Relaxed structures from a DFT study of a Ga dangling bond (backed by three As) near the interface of HfO2 on GaAs(110)

They can include metastable forms and reference structures, such as a clean host or a free molecule. Learned potentials proposed many of the starting structures, and made any amorphous part.

A reaction's end (As48Ga48H5Hf39O79, net moment 1 μB), relaxed in r2SCAN:
219
Lattice="11.3358 0 0 0 12.0234 0 -0.0142 0.5917 27.5038" pbc="T T T"
As 7.151 0.223 0.061
Ga 8.507 2.352 0.099
As 1.249 0.068 0.338
As 6.903 4.34 0.254
As 1.331 4.054 0.459
Ga 8.692 10.378 0.479
Ga 8.485 6.163 0.599
As 7.335 8.328 0.649
Ga 2.687 10.125 0.595
Ga 2.679 2.027 0.733
As 1.291 8.074 0.721
Ga 2.657 6.038 0.816
Ga 5.924 0.18 2.24
As 9.86 2.141 2.361
Ga 5.711 4.193 2.411
As 4.339 10.25 2.392
Ga 0.038 0.213 2.489
As 4.353 2.113 2.505
Ga 11.312 4.067 2.524
As 9.941 6.119 2.547
As 4.348 6.213 2.523
Ga 5.724 8.245 2.519
As 9.969 10.239 2.559
Ga 11.252 8.181 2.704
As 7.113 0.171 4.406
Ga 8.572 2.147 4.428
As 7.105 4.13 4.442
As 1.489 4.166 4.448
Ga 2.9 10.221 4.432
As 1.469 0.189 4.481
Ga 2.918 2.162 4.515
Ga 8.489 6.145 4.513
Ga 2.884 6.193 4.513
As 7.127 8.192 4.513
Ga 8.521 10.215 4.526
As 1.476 8.202 4.561
Ga 5.704 0.16 6.407
As 9.958 2.182 6.448
Ga 0.048 4.178 6.437
Ga 0.039 0.183 6.498
As 4.299 2.164 6.515
Ga 5.703 4.17 6.462
As 4.301 6.184 6.512
As 9.95 6.176 6.477
Ga 0.033 8.187 6.543
Ga 5.702 8.197 6.5
As 4.277 10.191 6.459
As 9.966 10.195 6.509
Ga 8.531 2.18 8.431
As 1.48 4.189 8.413
As 7.132 12.181 8.395
Ga 2.858 2.163 8.502
As 7.105 4.176 8.47
Ga 2.887 6.191 8.524
Ga 8.526 6.181 8.475
As 1.461 8.178 8.526
As 7.117 8.198 8.495
Ga 2.852 10.202 8.47
Ga 8.56 10.185 8.519
As 1.431 12.196 8.522
As 9.992 2.201 10.395
Ga 0.075 4.198 10.39
Ga 5.686 12.186 10.361
As 4.255 2.153 10.504
Ga 5.64 4.178 10.454
As 4.276 6.208 10.548
As 9.944 6.169 10.466
Ga 0.064 8.139 10.542
Ga 5.664 8.23 10.474
As 4.217 10.211 10.487
As 10.009 10.157 10.524
Ga 0.034 12.203 10.567
As 7.285 12.186 12.226
Ga 8.5 2.279 12.296
As 1.535 4.169 12.346
As 7.038 4.195 12.447
Ga 8.395 6.213 12.369
As 7.038 8.23 12.473
Ga 8.576 10.124 12.505
Ga 2.748 10.2 12.504
Ga 2.915 2.13 12.594
As 1.463 8.11 12.578
Ga 2.979 6.143 12.675
As 1.382 12.224 12.652
Ga 5.663 12.103 13.932
As 10.032 2.336 14.233
Ga -0.004 4.498 14.156
As 9.678 6.237 14.415
Ga 11.178 8.197 14.415
As 4.157 10.223 14.42
Ga 5.693 4.166 14.521
Ga 5.661 8.252 14.525
As 4.343 2.069 14.572
Ga 11.135 12.217 14.623
As 9.796 10.191 14.677
As 4.314 6.189 14.769
H 9 2.375 15.342
O 1.184 5.074 15.41
O 6.483 11.688 15.587
H 6.604 8.492 15.746
O 7.023 4.133 15.94
O 0.4 8.035 16.313
O 0.078 0.714 16.505
Hf 4.358 11.943 16.613
Hf 8.324 5.623 16.73
Hf 1.549 6.272 16.823
O 8.658 7.893 17.199
O 9.05 3.829 17.31
Hf 10.228 9.073 17.321
O 6.521 6.306 17.418
Hf 7.225 11.625 17.372
O 3.07 1.203 17.462
O 5.839 1.205 17.459
O 2.715 10.764 17.466
Hf 10.38 2.34 17.619
Hf 6.906 2.877 17.599
O 3.218 7.505 17.614
O 8.519 1.32 17.668
O 2.866 4.939 17.713
O 5.072 3.798 17.822
O 5.361 10.525 17.772
O 8.968 10.665 17.788
O 0.199 5.543 18.016
Hf 4.621 5.958 17.985
Hf 1.287 12.204 18.052
O 1.07 2.484 18.183
Hf 3.191 3.039 18.369
Hf 3.687 9.309 18.46
O 8.7 5.959 18.742
O 0.039 10.438 18.679
Hf 7.408 7.581 18.914
O 10.616 7.948 19.046
O 10.803 0.953 19.113
O 5.266 7.779 19.21
O 7.246 11.803 19.474
O 7.124 3.228 19.63
Hf 10.537 5.941 19.629
Hf 9.325 11.698 19.578
O 10.415 3.486 19.653
O 2.128 9.078 19.844
O 7.69 9.29 19.856
O 1.918 0.693 19.977
O 4.319 2.16 20.021
O 2.234 3.765 20.043
O 4.889 5.247 19.962
O 4.179 10.37 20.198
Hf 0.704 2.428 20.426
Hf 0.144 9.162 20.368
Hf 6.26 10.483 20.612
O 7.232 6.842 20.814
O 8.925 1.258 20.928
Hf 8.761 3.408 20.876
Hf 5.504 3.472 20.95
O 0.653 6.401 21.034
O 10.114 10.615 21.084
Hf 3.473 0.613 21.232
O 9.399 5.295 21.213
Hf 5.24 6.813 21.242
O 3.267 7.082 21.435
Hf 2.25 5.178 21.549
O 5.402 12.102 21.58
O 10.015 8.04 21.683
Hf 3.102 9.176 21.719
O 5.268 8.843 21.86
O 0.163 1.285 22.07
O 0.876 3.71 22.111
O 7.197 4.354 22.072
O 4.082 4.297 22.241
O 1.118 8.93 22.223
O 7.507 10.847 22.315
O 3.028 11.075 22.543
O 2.871 1.884 22.583
Hf 8.182 6.283 22.56
O 5.871 2.314 22.667
Hf 9.175 9.585 22.731
Hf 9.656 0.902 22.821
O 9.316 2.987 22.776
Hf 0.182 7.252 23.064
O 5.822 6.53 23.165
O 7.725 8.275 23.33
O 1.772 5.903 23.378
Hf 6.235 12.275 23.369
O 9.988 6.052 23.614
Hf 0.931 2.427 23.741
O 10.015 11.151 23.786
Hf 7.585 3.203 23.925
Hf 5.787 8.662 23.894
O 3.507 8.859 23.935
O 7.888 1.144 23.974
Hf 4.2 3.047 23.953
O 10.24 8.613 24.178
O 5.524 10.612 24.29
O 7.774 5.375 24.44
O 4.568 0.945 24.484
Hf 3.388 11.361 24.534
O 10.697 1.452 24.588
O 1.708 12.446 24.668
O 3.991 5.034 24.811
O 2.407 3.21 24.86
O 0.174 4.23 24.901
O 5.92 3.553 24.962
Hf 5.816 5.708 25.171
O 0.868 7.286 25.169
Hf 2.014 5.257 25.281
O 0.956 9.886 25.322
Hf 9.781 5.056 25.379
Hf 11.279 11.673 25.369
O 8.791 3.348 25.561
O 5.661 7.644 25.552
Hf 2.541 8.544 25.666
Hf 10.715 8.573 26.079
O 3.413 10.32 26.314
O 3.089 6.772 26.426
O 9.698 6.815 26.55
O 10.008 10.445 26.599
H 4.786 1.707 26.789
O 4.248 2.529 26.792
H 4.918 3.219 26.962
H 6.403 8.902 26.969

A reaction's end (As48Ga48H5Hf39O79, net moment 1 μB), relaxed in r2SCAN:
219
Lattice="11.3358 0 0 0 12.0234 0 -0.0142 0.5917 27.5038" pbc="T T T"
As 7.084 0.098 0.006
Ga 8.323 2.203 0.085
As 1.249 0.082 0.295
Ga 2.782 2.042 0.418
As 1.333 4.051 0.417
As 7.023 4.327 0.393
Ga 8.716 10.348 0.473
Ga 8.55 6.216 0.643
Ga 2.666 10.132 0.571
As 1.291 8.068 0.715
As 7.331 8.32 0.658
Ga 2.659 6.029 0.778
Ga 5.876 0.164 2.208
As 9.854 2.162 2.217
Ga 0.048 0.211 2.414
As 4.325 2.106 2.361
As 4.322 10.232 2.368
Ga 0.001 4.08 2.458
Ga 5.687 4.163 2.47
As 4.341 6.194 2.496
Ga 5.71 8.232 2.515
As 9.981 6.135 2.579
As 9.975 10.243 2.552
Ga 11.281 8.2 2.703
Ga 8.539 2.143 4.319
As 1.456 0.196 4.432
As 7.097 0.162 4.357
Ga 2.932 2.148 4.413
As 1.486 4.146 4.407
Ga 2.896 10.229 4.41
As 7.106 4.134 4.456
Ga 8.492 6.15 4.514
Ga 2.88 6.179 4.485
As 7.12 8.189 4.502
Ga 8.516 10.212 4.505
As 1.491 8.202 4.559
As 9.948 2.173 6.347
Ga 5.704 0.167 6.379
Ga 0.048 4.167 6.4
As 4.274 10.2 6.436
Ga 0.039 0.181 6.459
As 4.285 2.16 6.452
Ga 5.694 4.162 6.467
As 4.295 6.177 6.488
As 9.956 6.172 6.47
Ga 0.036 8.186 6.533
Ga 5.691 8.197 6.486
As 9.963 10.193 6.486
Ga 8.529 2.177 8.364
As 1.472 4.183 8.385
As 7.129 12.18 8.367
Ga 2.857 2.159 8.461
As 7.104 4.173 8.463
Ga 2.881 6.187 8.502
Ga 8.524 6.181 8.468
As 1.46 8.178 8.516
As 7.111 8.197 8.478
Ga 2.849 10.206 8.452
Ga 8.558 10.183 8.501
As 1.423 12.198 8.492
As 9.986 2.2 10.341
Ga 5.685 12.188 10.344
Ga 0.073 4.195 10.372
As 4.248 2.151 10.475
Ga 5.639 4.173 10.453
As 4.272 6.204 10.525
As 9.941 6.169 10.459
Ga 0.063 8.14 10.537
Ga 5.659 8.231 10.462
As 4.212 10.214 10.472
As 10.005 10.157 10.509
Ga 0.031 12.204 10.547
As 7.283 12.185 12.208
Ga 8.501 2.278 12.258
As 1.527 4.171 12.335
As 7.033 4.19 12.448
Ga 8.39 6.209 12.366
As 7.033 8.228 12.461
Ga 8.575 10.123 12.498
Ga 2.745 10.207 12.5
Ga 2.909 2.129 12.577
As 1.462 8.113 12.573
As 1.37 12.228 12.641
Ga 2.978 6.143 12.657
Ga 5.672 12.108 13.928
As 10.02 2.337 14.209
Ga 11.327 4.498 14.156
As 9.669 6.237 14.415
Ga 11.177 8.192 14.419
As 4.164 10.23 14.412
Ga 5.691 4.162 14.538
Ga 5.651 8.243 14.514
As 4.338 2.065 14.558
Ga 11.125 12.227 14.634
As 9.794 10.192 14.674
As 4.299 6.184 14.754
H 8.968 2.397 15.298
O 1.169 5.063 15.424
O 6.496 11.71 15.583
H 6.604 8.472 15.727
O 7.011 4.128 15.964
O 0.396 8.024 16.312
O 0.078 0.729 16.513
Hf 4.357 11.955 16.614
Hf 8.314 5.625 16.741
Hf 1.549 6.259 16.838
O 8.649 7.904 17.208
O 9.045 3.83 17.315
Hf 10.23 9.075 17.324
O 6.513 6.302 17.438
Hf 7.221 11.626 17.376
O 3.076 1.215 17.473
O 5.841 1.212 17.469
O 2.726 10.776 17.469
Hf 10.378 2.351 17.642
O 3.223 7.5 17.622
O 8.524 1.323 17.709
Hf 6.903 2.886 17.651
O 2.867 4.933 17.733
O 5.368 10.524 17.75
O 5.072 3.804 17.841
O 8.964 10.666 17.806
O 0.2 5.538 18.038
Hf 4.619 5.95 18.032
Hf 1.291 12.212 18.064
O 1.069 2.487 18.2
Hf 3.21 3.035 18.404
Hf 3.699 9.311 18.458
O 8.706 5.969 18.744
O 0.062 10.442 18.657
Hf 7.406 7.583 18.928
O 10.633 7.954 19.04
O 10.805 0.955 19.131
O 5.262 7.766 19.223
O 7.23 11.808 19.481
Hf 9.307 11.722 19.586
O 7.104 3.247 19.684
O 10.392 3.481 19.665
Hf 10.539 5.948 19.65
O 2.146 9.085 19.841
O 7.675 9.288 19.884
O 1.93 0.705 19.994
O 4.856 5.228 20.014
O 4.332 2.168 20.073
O 2.237 3.754 20.059
O 4.204 10.368 20.195
Hf 0.693 2.433 20.423
Hf 0.157 9.181 20.356
Hf 6.262 10.5 20.642
O 7.23 6.819 20.817
Hf 8.745 3.409 20.917
O 8.909 1.269 20.96
O 0.663 6.386 21.04
Hf 5.477 3.467 21.08
O 10.123 10.63 21.067
O 9.38 5.297 21.226
Hf 3.468 0.636 21.282
Hf 5.244 6.816 21.262
O 3.269 7.084 21.448
Hf 2.297 5.16 21.567
O 10.049 8.064 21.65
O 5.405 12.119 21.625
Hf 3.117 9.177 21.714
O 5.279 8.843 21.866
O 0.15 1.288 22.067
O 0.864 3.718 22.099
O 7.196 4.333 22.137
O 1.131 8.937 22.218
O 4.06 4.261 22.315
O 7.542 10.875 22.322
Hf 8.148 6.264 22.584
O 3.036 11.062 22.551
O 2.88 1.87 22.664
Hf 9.193 9.588 22.712
Hf 9.651 0.899 22.844
O 5.906 2.318 22.803
O 9.312 2.995 22.841
Hf 0.191 7.255 23.029
O 5.841 6.517 23.176
O 7.742 8.273 23.306
O 1.77 5.916 23.366
Hf 6.269 12.256 23.409
O 9.967 6.091 23.604
Hf 0.91 2.452 23.715
O 10.038 11.15 23.78
Hf 5.809 8.63 23.905
O 3.526 8.852 23.938
Hf 7.587 3.183 24.004
O 7.919 1.136 24.056
Hf 4.198 2.966 24.212
O 10.241 8.617 24.163
O 5.561 10.578 24.299
O 4.61 0.877 24.507
O 7.809 5.329 24.483
Hf 3.405 11.34 24.544
O 10.704 1.459 24.601
O 1.727 12.43 24.683
O 2.321 3.268 24.844
O 3.985 5.031 24.818
O 0.132 4.274 24.878
O 5.973 3.555 25.089
O 0.863 7.292 25.153
Hf 2.007 5.287 25.265
Hf 5.796 5.676 25.264
O 0.953 9.885 25.321
Hf 9.779 5.123 25.368
Hf 11.302 11.69 25.373
O 5.746 7.642 25.575
Hf 2.536 8.549 25.648
O 8.83 3.37 25.793
Hf 10.729 8.593 26.055
O 3.42 10.301 26.321
O 3.09 6.799 26.405
O 4.016 2.558 26.494
O 9.729 6.816 26.572
O 10.005 10.443 26.591
H 4.872 2.25 26.82
H 6.431 8.832 26.955
H 5.321 5.464 27.186

A reaction's end (As48Ga48H5Hf39O79, net moment 1 μB), relaxed in HSE06:
219
Lattice="11.3358 0 0 0 12.0234 0 -0.0142 0.5917 27.5038" pbc="T T T"
As 7.159 0.229 0.07
Ga 8.514 2.362 0.108
As 1.249 0.062 0.342
As 6.901 4.338 0.254
As 1.335 4.047 0.461
Ga 8.691 10.371 0.47
Ga 8.492 6.155 0.598
As 7.334 8.319 0.648
Ga 2.689 10.122 0.593
Ga 2.683 2.021 0.738
As 1.293 8.068 0.725
Ga 2.66 6.032 0.813
Ga 5.931 0.179 2.244
As 9.86 2.136 2.363
Ga 5.709 4.19 2.411
As 4.341 10.25 2.392
Ga 0.036 0.207 2.49
As 4.356 2.108 2.511
Ga 11.313 4.062 2.523
As 9.945 6.113 2.548
As 4.348 6.212 2.525
Ga 5.725 8.244 2.519
As 9.964 10.234 2.556
Ga 11.25 8.178 2.709
As 7.114 0.168 4.409
Ga 8.572 2.144 4.43
As 7.105 4.127 4.441
As 1.491 4.163 4.447
Ga 2.902 10.221 4.43
As 1.469 0.186 4.482
Ga 2.92 2.159 4.518
Ga 8.49 6.141 4.512
Ga 2.884 6.19 4.513
As 7.128 8.188 4.513
Ga 8.522 10.211 4.527
As 1.479 8.201 4.561
Ga 5.704 0.158 6.409
As 9.96 2.18 6.448
Ga 0.05 4.176 6.435
Ga 0.04 0.181 6.498
As 4.3 2.161 6.519
Ga 5.704 4.168 6.462
As 4.302 6.181 6.511
As 9.952 6.174 6.476
Ga 0.035 8.185 6.543
Ga 5.702 8.195 6.5
As 4.277 10.189 6.459
As 9.967 10.193 6.509
Ga 8.531 2.178 8.431
As 1.482 4.188 8.412
As 7.134 12.179 8.396
Ga 2.858 2.16 8.504
As 7.106 4.175 8.471
Ga 2.889 6.189 8.523
Ga 8.527 6.18 8.474
As 1.463 8.176 8.526
As 7.118 8.197 8.494
Ga 2.852 10.202 8.47
Ga 8.562 10.183 8.52
As 1.431 12.195 8.524
As 9.994 2.202 10.393
Ga 0.077 4.198 10.389
Ga 5.688 12.185 10.363
As 4.256 2.151 10.506
Ga 5.64 4.178 10.454
As 4.277 6.209 10.548
As 9.945 6.169 10.465
Ga 0.066 8.137 10.542
Ga 5.664 8.232 10.472
As 4.216 10.212 10.489
As 10.012 10.155 10.524
Ga 0.035 12.202 10.57
As 7.295 12.184 12.219
Ga 8.5 2.282 12.293
As 1.54 4.169 12.344
As 7.036 4.197 12.449
Ga 8.395 6.214 12.367
As 7.038 8.23 12.471
Ga 8.58 10.119 12.506
Ga 2.746 10.201 12.505
Ga 2.916 2.128 12.595
As 1.464 8.109 12.578
Ga 2.982 6.144 12.673
As 1.38 12.225 12.656
Ga 5.676 12.098 13.928
As 10.034 2.345 14.226
Ga 0.004 4.505 14.156
As 9.682 6.243 14.41
Ga 11.184 8.202 14.418
As 4.163 10.228 14.416
Ga 5.694 4.164 14.527
Ga 5.66 8.253 14.522
As 4.354 2.061 14.564
Ga 11.135 12.228 14.626
As 9.802 10.196 14.675
As 4.312 6.189 14.766
H 9.009 2.391 15.34
O 1.176 5.077 15.421
O 6.467 11.689 15.597
H 6.611 8.483 15.743
O 7.017 4.133 15.95
O 0.399 8.04 16.313
O 0.078 0.73 16.504
Hf 4.357 11.952 16.612
Hf 8.321 5.622 16.73
Hf 1.555 6.278 16.823
O 8.655 7.888 17.198
O 9.042 3.824 17.31
Hf 10.221 9.072 17.323
O 6.524 6.304 17.424
Hf 7.218 11.622 17.379
O 3.066 1.215 17.456
O 5.842 1.203 17.463
O 2.717 10.778 17.469
Hf 10.377 2.34 17.622
Hf 6.904 2.875 17.606
O 3.221 7.507 17.618
O 8.519 1.319 17.674
O 2.873 4.942 17.707
O 5.073 3.799 17.836
O 5.353 10.531 17.771
O 8.961 10.662 17.787
O 0.215 5.564 18.03
Hf 4.623 5.958 17.987
Hf 1.289 12.22 18.051
O 1.068 2.484 18.188
Hf 3.187 3.045 18.371
Hf 3.683 9.316 18.459
O 8.704 5.958 18.735
O 0.026 10.445 18.68
Hf 7.409 7.574 18.911
O 10.808 0.959 19.11
O 10.611 7.956 19.051
O 5.264 7.77 19.209
O 7.254 11.795 19.475
O 7.123 3.224 19.636
Hf 10.537 5.947 19.632
Hf 9.33 11.705 19.571
O 10.414 3.487 19.653
O 2.124 9.093 19.847
O 7.667 9.283 19.848
O 1.922 0.705 19.975
O 4.311 2.168 20.025
O 2.227 3.774 20.04
O 4.885 5.251 19.967
O 4.184 10.359 20.196
Hf 0.703 2.433 20.424
Hf 0.139 9.171 20.369
Hf 6.259 10.482 20.615
O 7.229 6.839 20.813
O 8.935 1.259 20.928
Hf 8.759 3.411 20.877
Hf 5.5 3.478 20.949
O 0.648 6.394 21.04
O 10.102 10.614 21.079
Hf 3.473 0.62 21.234
O 9.391 5.298 21.211
Hf 5.239 6.823 21.233
O 3.268 7.085 21.435
Hf 2.249 5.178 21.554
O 5.4 12.104 21.573
O 10.023 8.051 21.683
Hf 3.096 9.177 21.72
O 5.261 8.844 21.863
O 0.162 1.295 22.068
O 0.888 3.705 22.113
O 7.195 4.349 22.07
O 4.08 4.292 22.239
O 1.116 8.927 22.218
O 7.496 10.839 22.317
O 3.028 11.079 22.534
O 2.869 1.883 22.589
Hf 8.174 6.28 22.562
O 5.866 2.317 22.666
Hf 9.173 9.588 22.731
Hf 9.658 0.913 22.825
O 9.305 2.987 22.775
Hf 0.174 7.252 23.061
O 5.825 6.537 23.159
O 7.726 8.276 23.326
O 1.767 5.91 23.377
Hf 6.232 12.276 23.363
O 9.977 6.059 23.619
Hf 0.943 2.418 23.738
O 10.01 11.157 23.782
Hf 4.199 3.044 23.948
Hf 7.579 3.203 23.927
Hf 5.789 8.664 23.89
O 3.501 8.887 23.943
O 7.884 1.146 23.964
O 10.239 8.617 24.174
O 5.524 10.615 24.288
O 7.768 5.369 24.437
O 4.569 0.939 24.47
Hf 3.395 11.349 24.528
O 10.708 1.448 24.583
O 1.708 12.429 24.668
O 3.987 5.034 24.804
O 2.409 3.212 24.86
O 0.176 4.238 24.903
O 5.913 3.559 24.957
Hf 5.809 5.709 25.16
O 0.865 7.29 25.167
Hf 2.01 5.255 25.276
O 0.948 9.88 25.333
Hf 9.779 5.052 25.379
Hf 11.28 11.668 25.366
O 5.663 7.644 25.541
O 8.788 3.349 25.555
Hf 2.531 8.544 25.673
Hf 10.713 8.57 26.075
O 3.406 10.319 26.314
O 3.081 6.77 26.422
O 9.695 6.814 26.548
O 10.004 10.443 26.594
H 4.813 1.703 26.825
O 4.262 2.512 26.814
H 4.917 3.216 26.954
H 6.407 8.868 26.965

A reaction's end (As48Ga48H5Hf39O79, net moment 1 μB), relaxed in HSE06:
219
Lattice="11.3358 0 0 0 12.0234 0 -0.0142 0.5917 27.5038" pbc="T T T"
Ga 8.624 2.593 0.091
As 1.239 0.099 0.302
As 6.902 4.413 0.258
As 7.431 0.317 0.389
Ga 2.776 2.055 0.416
As 1.312 4.057 0.442
Ga 8.797 10.27 0.514
Ga 8.521 6.183 0.603
As 7.326 8.332 0.648
Ga 2.657 10.152 0.566
As 1.288 8.083 0.725
Ga 2.641 6.032 0.807
Ga 5.805 0.205 2.352
As 9.869 2.141 2.368
As 4.305 2.156 2.375
Ga 5.71 4.198 2.4
As 4.312 10.243 2.377
Ga 0.072 0.225 2.455
Ga 11.329 4.072 2.498
As 4.341 6.217 2.513
Ga 5.713 8.25 2.52
As 9.958 6.125 2.554
As 10.013 10.237 2.599
Ga 11.281 8.169 2.723
As 7.113 0.179 4.424
Ga 2.928 2.175 4.441
Ga 8.562 2.163 4.426
As 7.099 4.14 4.434
As 1.49 4.172 4.433
Ga 2.897 10.233 4.436
As 1.475 0.204 4.465
Ga 8.493 6.149 4.506
Ga 2.894 6.192 4.51
As 7.124 8.194 4.507
Ga 8.518 10.213 4.53
As 1.495 8.204 4.576
Ga 5.697 0.17 6.421
As 9.959 2.188 6.436
Ga 0.053 4.184 6.425
Ga 0.044 0.192 6.485
As 4.291 2.171 6.471
Ga 5.705 4.171 6.46
As 4.305 6.184 6.509
As 9.951 6.181 6.471
Ga 0.034 8.192 6.545
Ga 5.701 8.201 6.498
As 4.278 10.198 6.457
As 9.967 10.204 6.506
Ga 8.531 2.185 8.425
As 1.48 4.193 8.404
As 7.133 12.186 8.398
Ga 2.86 2.167 8.475
As 7.105 4.179 8.468
Ga 2.887 6.195 8.519
Ga 8.526 6.185 8.472
As 1.46 8.181 8.527
As 7.118 8.203 8.489
Ga 2.85 10.207 8.468
Ga 8.561 10.19 8.52
As 1.429 12.202 8.513
As 9.993 2.205 10.386
Ga 0.077 4.202 10.385
Ga 5.685 12.19 10.364
As 4.251 2.155 10.487
Ga 5.639 4.18 10.454
As 4.276 6.212 10.541
As 9.943 6.171 10.463
Ga 0.064 8.14 10.544
Ga 5.663 8.236 10.47
As 4.214 10.216 10.486
As 10.011 10.16 10.521
Ga 0.035 12.206 10.565
As 7.293 12.186 12.218
Ga 8.498 2.284 12.289
As 1.537 4.173 12.339
Ga 8.392 6.212 12.367
As 7.03 4.196 12.452
As 7.036 8.23 12.468
Ga 8.579 10.121 12.505
Ga 2.743 10.203 12.506
Ga 2.912 2.13 12.584
As 1.463 8.11 12.577
Ga 2.982 6.145 12.668
As 1.376 12.228 12.652
Ga 5.672 12.101 13.926
As 10.031 2.345 14.223
Ga 0.002 4.504 14.157
As 9.677 6.239 14.41
Ga 11.183 8.197 14.42
As 4.163 10.228 14.414
Ga 5.689 4.162 14.539
Ga 5.653 8.247 14.519
As 4.345 2.06 14.556
Ga 11.133 12.23 14.632
As 9.802 10.195 14.671
As 4.303 6.186 14.761
H 9.001 2.4 15.333
O 1.171 5.07 15.426
O 6.464 11.7 15.594
H 6.609 8.474 15.738
O 7.006 4.127 15.961
O 0.396 8.034 16.311
O 0.081 0.732 16.506
Hf 4.354 11.956 16.615
Hf 8.314 5.617 16.735
Hf 1.552 6.269 16.832
O 8.649 7.885 17.197
O 9.03 3.82 17.313
Hf 10.218 9.067 17.322
O 6.516 6.294 17.435
Hf 7.215 11.622 17.375
O 3.068 1.22 17.465
O 5.837 1.205 17.469
O 2.717 10.783 17.47
Hf 10.371 2.344 17.627
Hf 6.893 2.879 17.638
O 3.221 7.498 17.619
O 8.52 1.316 17.691
O 2.866 4.937 17.722
O 5.063 3.803 17.838
O 5.353 10.528 17.76
O 8.957 10.659 17.783
O 0.207 5.559 18.037
Hf 4.616 5.946 18.015
Hf 1.29 12.225 18.059
O 1.065 2.486 18.192
Hf 3.194 3.041 18.395
Hf 3.681 9.312 18.452
O 8.707 5.958 18.736
O 0.027 10.449 18.671
Hf 7.407 7.566 18.914
O 10.617 7.956 19.045
O 10.808 0.959 19.112
O 5.261 7.753 19.216
O 7.247 11.792 19.468
O 10.392 3.482 19.644
Hf 10.54 5.95 19.646
Hf 9.322 11.71 19.565
O 7.088 3.231 19.665
O 2.125 9.091 19.838
O 7.66 9.278 19.845
O 1.928 0.716 19.987
O 4.844 5.237 20.005
O 4.308 2.179 20.062
O 2.224 3.767 20.051
O 4.197 10.326 20.187
Hf 0.686 2.441 20.412
Hf 0.143 9.178 20.361
Hf 6.255 10.481 20.608
O 7.226 6.826 20.813
O 8.921 1.258 20.927
Hf 8.739 3.406 20.876
O 0.657 6.386 21.045
Hf 5.464 3.476 21.055
O 10.104 10.623 21.071
O 9.381 5.291 21.213
Hf 5.24 6.826 21.238
Hf 3.455 0.654 21.279
O 3.269 7.089 21.452
Hf 2.287 5.161 21.576
O 5.387 12.105 21.569
O 10.034 8.059 21.66
Hf 3.102 9.178 21.711
O 5.268 8.842 21.872
O 0.153 1.293 22.052
O 0.863 3.716 22.093
O 7.187 4.336 22.092
O 1.121 8.936 22.21
O 4.059 4.27 22.316
O 7.507 10.843 22.299
O 3.037 11.073 22.533
Hf 8.167 6.273 22.568
O 2.865 1.881 22.662
O 5.864 2.304 22.748
Hf 9.182 9.587 22.718
Hf 9.654 0.902 22.82
O 9.298 2.977 22.779
Hf 0.184 7.25 23.036
O 5.834 6.528 23.164
O 7.737 8.273 23.319
Hf 6.247 12.255 23.349
O 1.766 5.915 23.376
O 9.968 6.092 23.613
Hf 0.913 2.448 23.705
O 10.014 11.152 23.778
Hf 7.574 3.185 23.933
Hf 5.802 8.652 23.895
O 7.89 1.125 23.99
O 3.514 8.904 23.953
Hf 4.186 2.964 24.188
O 10.256 8.626 24.155
O 5.571 10.595 24.307
O 7.779 5.356 24.439
O 4.604 0.872 24.484
Hf 3.4 11.323 24.534
O 10.709 1.445 24.572
O 1.727 12.419 24.682
O 2.319 3.265 24.841
O 0.134 4.275 24.885
O 3.978 5.033 24.851
O 5.957 3.573 25.016
Hf 5.798 5.695 25.165
O 0.879 7.299 25.161
Hf 1.991 5.279 25.281
O 0.969 9.885 25.332
Hf 9.76 5.081 25.376
Hf 11.304 11.679 25.357
O 8.791 3.337 25.58
O 5.674 7.639 25.55
Hf 2.548 8.545 25.676
Hf 10.735 8.57 26.048
O 3.425 10.31 26.33
O 3.087 6.786 26.436
O 4.038 2.6 26.515
O 9.696 6.845 26.542
O 10.013 10.435 26.589
H 6.494 0.61 26.729
H 4.927 2.628 26.876
H 6.438 8.907 26.934
